DFT results

the reaction Rh(cod)* + O* → Rh(cyclo[CCH2CH2CHCHCH2CH2CH])* + OH* on Rh(211) (cod: 1,5-cyclooctadiene) was studied in r2SCAN+rVV10//rev-vdW-DF2 (remark: this method puts whole depositions too far uphill; the slab's lower magnetic state isn't used), where its reaction energy (each species adsorbed separately) equals -0.42 eV.

the reaction Ru(cymene)(tmm)(g) + 14 O2(g) → Ru(s) + 14 CO2(g) + 10 H2(g) (cymene: p-cymene, tmm: trimethylenemethane) was studied in r2SCAN+rVV10//rev-vdW-DF2 (remark: this method missed its lab check, putting depositions too far uphill), where its electronic reaction energy equals -53.08 eV, its reaction free energy with each gas at 1 bar (200 °C) equals -59.39 eV, its reaction free energy with each gas at 1 bar (300 °C) equals -60.40 eV and its reaction free energy with each gas at 1 bar (400 °C) equals -61.44 eV.

the reaction AlI2* → AlI* + I* on Al-terminated θ-CuAl2(001) was studied in optB88-vdW//rev-vdW-DF2 (remark: this method puts whole depositions too far uphill), where its reaction energy (each species adsorbed separately) equals 0.28 eV.

Hf(MeCp)2Me(OMe) adsorbed on amorphous Si2N2O with 1.7 NH2, 3.4 OH and 3.4 NH per nm² (0.85 intact molecules per nm²) was studied in ωB97M-V//r2SCAN+rVV10 (remark: not checked against measurements; one small patch, and a learned potential made the glass; the surface is metastable, as it has a lower form), where its adsorption energy (negative if bound) equals -1.21 eV.

Al(CH3)Br_ads on molybdenum (110) was studied in r2SCAN+rVV10//rev-vdW-DF2 (remark: the same calculation in rev-vdW-DF2 missed its lab check; a bond is so stretched that an adsorbate may be little more than its pieces; some starts fell apart, so it may be short-lived), where its formation energy (against Al(s), HBr(g), CH4(g) and H2(g)) equals -2.87 eV.

the reaction CH2NH* → CH2* + NH* on Si-terminated Mo3Si(110) was studied in rev-vdW-DF2 (remark: this method missed its lab check), where its activation barrier from the adsorbed reactant equals 1.43 eV and its energy of the transition state relative to the gas-phase reactant equals -0.27 eV.

An ordered monolayer of the thiol C11H25NS (R-SH → RS* + H*, R = 11-aminoundecyl, H* on a surface anion) on unmodified Cu2O (111) surface was studied in BEEF-vdW on rev-vdW-DF2 geometries (remark: this kind of calculation missed its lab check; a non-stoichiometric surface may be more stable; at one density or more, the molecules pull a cation off the surface, and may etch it; at one density or more, includes a rearrangement of the surface), where its packing density with the lowest energy per molecule (out of 3.23 and 4.84) equals 3.23 molecules/nm².

Within transition-state theory on ωB97M-V//PBE0-D3(BJ), the gas-phase reaction Ti(C5Me5)(OiPr)3 → Ti(C5Me5)(OH)(OiPr)2 + propene (remark: not checked against measurements) is found to have a log10 of the high-pressure rate constant in s⁻¹ (200 °C) of -14.9, a log10 of the high-pressure rate constant in s⁻¹ (300 °C) of -9.9 and a log10 of the high-pressure rate constant in s⁻¹ (400 °C) of -6.4.

Mg on Ga's site at the inversion domain boundary of the type IDB* on (10-10) in GaN (space group P63mc) (charge -1) was studied in HSE06 on r2SCAN geometries (remark: not checked against measurements), where its segregation energy (on the site nearest the fault plane, negative if bound) equals -0.092 eV.

Lanthanum on a platinum site at a coherent twin boundary (CTB) on (111) in cubic Pt (platinum) (space group Fm-3m) was studied in r2SCAN (remark: not checked against measurements), where its segregation energy (on the site nearest the fault plane, negative if bound) equals -0.224 eV and its segregation energy (on the lowest site near the fault, negative if bound) equals -0.296 eV.

Randomly placed Pt vacancies in Pt2Si (space group I4/mmm) (6.1 per 100 lattice sites, or 9% of the Pt sites) was studied in LDA on PBEsol geometries (remark: even the perfect host changes shape in PBEsol, so it may not keep this structure), where its density of states at the Fermi level equals 0.30 states/(eV atom).

The band of the bend of OH bonded to Si (the 2nd highest in wavenumber of 3 such; one mode per cell) at the reacting site after the step O-H* + HfCp(NMe2)3 → O-Hf(C5H5)(NMe2)2* + HNMe2 on α-cristobalite SiO2(101) with 4.9 single silanols per nm² (1.6 nm² cell) was studied in r2SCAN+rVV10 (remark: not checked against measurements; the product may have lower forms), where its infrared intensity (per cell, field normal to the surface) equals 1.5 km/mol.

The reaction LaBr* + 2 F* → La vacancy + LaF2Br(g) at a top La atom (originally bonded to 9 F) on LaF3 surface with (0001) orientation (A = 1.33 nm² per surface cell) was studied in RPBE//r2SCAN+rVV10 (remark: not checked against measurements), where its desorption energy of the etch product equals 2.98 eV.

The reaction GaCl3(g) + H* → GaCl2* + HCl(g) (exchange with a surface group; the two bonds swap partners) at a surface Si atom on H-terminated Si(111) (lateral cell area of 1.15 nm²) was studied in RPBE//r2SCAN+rVV10 (remark: not checked against measurements), where its adsorption energy before reaction (negative if bound) equals 0.11 eV, its reaction energy (from the separated reactants to the separated products) equals 0.49 eV, its reaction energy (from the separated reactants to the adsorbed products, before desorption) equals 0.64 eV and its desorption energy of the gaseous product equals -0.15 eV.

A Nb atom (in Cl4Nb; bonded to 4 Cl, and to 3 O of the surface) of reacted NbCl5 (split into Cl4Nb (on Al and O) and Cl (on Al)) on bare α-Al2O3(0001) (coverage 0.73 per nm²) was studied in PBEsol ΔSCF on r2SCAN+rVV10 geometries (remark: its lab check passed, but had no case like this; its calibration, in a metal, may not carry over; other products may be lower; less sure, as electrons probably drifted into a level that the hole pulls down; less sure for a transition metal in a compound), where its core-level Nb 3d5/2 binding energy (from the vacuum level of the adsorbate-free surface, calibrated to one measured line) equals 212.19 eV.

Within RPBE//rev-vdW-DF2, the surface reaction CH3CH2CHC* → CH3CHCHC* + H* on the Al-terminated γ-TiAl(110) surface (remark: not checked against measurements) is found to have a reaction energy (each species adsorbed separately) of -0.06 eV.

oxygen vacancy (V_O) in the vicinity of the SiO2/Si(110) interface (distance to interface 1 = 3.5 Å, in a-SiO2, Si coordination number 2) was studied in r2SCAN (remark: one site in one model; one charge is only metastable; not converged with the cell's size; the same calculation in HSE06 missed its lab check), where its transition level above valence band of Si (+2/+1) equals -0.97 eV and its transition level above valence band of Si (+2/0) equals -1.45 eV.

The O atom (of those within 4 Å) whose 1s level changes most at an O vacancy (charge +2) in non-crystalline In2O3 was studied in r2SCAN with half a core hole (remark: such values missed their lab check; a learned potential made the glass; some sites aren't minima in HSE06; some sites include a lasting rearrangement of the glass), where its shift of the onset of the O K-edge absorption (relative to the same atom without the defect, mean over 16 sites) equals -0.22 eV, its shift of the onset of the O K-edge absorption (relative to the same atom without the defect, lowest of 16 sites) equals -0.71 eV, its shift of the onset of the O K-edge absorption (relative to the same atom without the defect, highest of 16 sites) equals 0.15 eV, its scatter (1σ) of the shift of the onset of the O K-edge absorption (over 16 sites) equals 0.30 eV, its shift of the onset of the O K-edge absorption (relative to the same atom without the defect, mean over the 9 sites where it's bonded to 3 In) equals -0.25 eV and its shift of the onset of the O K-edge absorption (relative to the same atom without the defect, mean over the 7 sites where it's bonded to 4 In) equals -0.19 eV.

Within r2SCAN with semicore states, a Ga atom (bonded to 4 O at 1.83 to 1.88 Å) in low-density non-crystalline InGaZnO4 (mass density 4.75 g/cm³) (melt-quench model no. 8, without defects) (remark: such values missed their lab check; a learned potential made the glass) is found to have a quadrupole coupling C_Q of ⁷¹Ga of -12.6 MHz.

Within r2SCAN, a Si dangling bond backed by two C and one N near the nitrided SiO₂/4H-SiC(112̄0) interface (0.6 Å into the 4H-SiC from interface 1, total charge 0, reaction: Si-H + H2O → Si-OH + H2) (remark: one path at one site in one model; only H's modes are counted; not checked against measurements) is found to have a zero-point correction to the forward barrier (with hydrogen) of -0.153 eV, a zero-point correction to the forward barrier (with deuterium) of -0.108 eV, a zero-point correction to the reverse barrier (with hydrogen) of -0.034 eV, a zero-point correction to the reverse barrier (with deuterium) of -0.024 eV, a zero-point correction to the reaction energy (with hydrogen) of -0.119 eV and a zero-point correction to the reaction energy (with deuterium) of -0.084 eV.

an isolated pair of neutral P and In atoms (lowest electronic state found, spin-unrestricted) was studied in scalar-relativistic MP2 (remark: unlike r2SCAN's), where its net number of unpaired spins (2 Å apart) equals 0.00.

the F dopant at the O site of amorphous In-Ga-O with cation ratio In:Ga = 1:1 (O site originally coordinated by two Ga at 1.98 and 2.04 Å and two In at 2.16 and 2.54 Å) was studied in DD-PBE0 (remark: a learned potential made the glass; not checked against measurements; one site in one model), where its reaction energy of filling the O vacancy (negative if favourable) (from ½F2, charge 0 when empty and +1 when filled, Fermi level at the conduction band minimum) equals -4.61 eV and its reaction energy of filling the O vacancy (negative if favourable) (from ½F2, charge +2 when empty and +1 when filled, Fermi level at the conduction band minimum) equals -5.53 eV.

the reaction WCp2* → W(cyclo[CCHCHCHCH])(Cp)* + H* on W(110) was studied in r2SCAN+rVV10//rev-vdW-DF2 (remark: the same calculation in rev-vdW-DF2 missed its lab check), where its activation barrier from the adsorbed reactant equals 0.35 eV.

the gas-phase dissociation SiH2(OtBu) → SiH(OtBu) + H was studied in CCSD(T)//ωB97X-D3(BJ) (remark: not checked against measurements), where its bond dissociation energy at 0 K equals 2.30 eV.

Ir(111)-supported Co3 cluster (lowest-energy flat-lying configuration) was studied in r2SCAN+rVV10, where its shortest Co-Co distance within the cluster equals 2.49 Å, its shortest distance to a surface Ir atom equals 2.44 Å, its net Bader charge on the cluster equals 1.07 e, its net Hirshfeld spin moment on the cluster equals 6.6 μB and its adhesion energy against the free cluster frozen in this shape (positive if bound) equals 8.77 eV.

A H_{i}-Mg_{C} pair in cubic diamond (carbon) (charge state -1) was studied in r2SCAN (remark: such values missed their lab check), where its initial-state C 1s binding-energy shift from the perfect crystal (one atom 2.6 Å from the defect's centre, the 2nd highest in value of 4 sorts there) equals -0.68 eV, its initial-state C 1s binding-energy shift from the perfect crystal (mean over 2 atoms 2.6 Å from the defect's centre, the highest in value of 4 sorts there) equals -0.48 eV, its initial-state C 1s binding-energy shift from the perfect crystal (mean over 2 atoms 2.7 Å from the defect's centre) equals -1.06 eV, its initial-state C 1s binding-energy shift from the perfect crystal (one atom 2.9 Å from the defect's centre, the lower in value of 2 sorts there) equals -0.72 eV, its initial-state C 1s binding-energy shift from the perfect crystal (mean over 2 atoms 2.9 Å from the defect's centre, the higher in value of 2 sorts there) equals -0.28 eV and its initial-state C 1s binding-energy shift from the perfect crystal (one atom 3.0 Å from the defect's centre) equals -0.25 eV.

Within ωB97X-D3(BJ), gaseous Ca(OH)⁺ (singlet, cation of: hydroxocalcium) is found to have a Ca-O distance of 1.899 Å.

Within LAK + defect scattering theory, Ta_{i} in hexagonal TaSi2 (tantalum disilicide) (space group P6222) (remark: not checked against measurements; less reliable, as a host atom has left its site) is found to have a residual resistivity in the dilute limit (averaged over directions) of 70.2 μΩ cm per at.%.

Within ωB97M-V/SMD//B3LYP-D4, the second transition state in the aqueous cleavage of the Si-O bond of Si(OH)3-OSiH3 (a cluster model of SiO2) by HF with acetic acid (3 further explicit waters, etchant at 1 mol/L, its parts already together, associative path; at this point: H transfer) is found to have a Si-O Wiberg bond order (bond to the leaving group) of 0.68, an intrinsic atomic orbital charge on the central Si of 1.91 e and an intrinsic atomic orbital charge on the leaving O of -1.02 e.

Within ωB97M(2)//PBE0-D3(BJ), the gas-phase reaction Sb(NEt2)3 + NH3 → Sb(NH2)(NEt2)2 + HNEt2 (remark: not checked against measurements; the barrier from the reactants' complex may be much higher) is found to have an activation enthalpy at 298 K (one step, from separated reactants) of 79.0 kJ/mol.

Within PBEsol, polar orthorhombic (Pca21) Hf0.5Zr0.5O2 with Y on 6.25% of the cation sites and compensating vacancies on 1.56% of the O sites ((111) film at +2% biaxial strain, one quasi-random Hf15Zr15Y2O63 cell) (remark: not checked against measurements) is found to have a lattice constant a of 5.292 Å, a lattice constant b of 5.093 Å and a lattice constant c of 5.118 Å.

Within r2SCAN, SiGe (F-43m) with 6.25% of the Ge atoms replaced by Sb (1.5×10²¹ cm⁻³) (ordered alloy, periodic dopants (q = 0, site sym. -43m), undoped r2SCAN cell) (remark: not checked against measurements) is found to have a mean nearest-neighbor distance of Sb of 2.568 Å, a displacement of Sb from the lattice site of 0.00 Å and a mean nearest-neighbor distance of the replaced atom in the undoped host of 2.402 Å.